First-principles data

Within r2SCAN, orthorhombic Pd8CuCo [Cmmm] is found to have an atomic volume of 14 Å³ per atom.